DFT results

We ran r2SCAN+rVV10 on monoclinic Cs2CeAc2S6 [C2/m] and found that its E above hull is 63 meV per atom, its cohesive energy per atom is 5.03 eV atom⁻¹, its crystal density is 4.44 g cm⁻³ and its energy of formation including the spin-orbit interaction is -2.117 eV atom⁻¹. We ran r2SCAN+rVV10 on GdNpSe4 [Imm2] and found that its PDOS(EF) of gadolinium 5d orbitals per eV per atom of Gd is 0.066, its PDOS(EF) of gadolinium 4f orbitals per eV per atom of Gd is 0.015, its PDOS(EF) of neptunium 6d orbitals per eV per atom of Np is 0.12, its PDOS(EF) of neptunium 5f orbitals per eV per atom of Np is 2.29 and its PDOS(EF) of selenium 4p orbitals per eV per atom of Se is 0.18. We ran r2SCAN on cubic Sc3PbC [Pm-3m] and found that its bare conduction-electron plasma energy Ep is 2.92 eV, its lowest-energy plasmon is 0.61 eV, its interband transition threshold is 0.78 eV, its optical transparency window width ΔE above the plasmon is 0.17 eV, its solar absorptivity of the opaque material is 55 % and its daylight transmittance of a 10 nm film is 27 %. We ran r2SCAN on tetragonal Sr2Pd3CuAl4 [P-4m2] and found that its volume-normalized absorption cross section of a small nanosphere in water (400–700 nm) is 35 μm²/μm³ and its volume-normalized absorption cross section of a small nanosphere in water (700–1350 nm) is 3.7 μm²/μm³.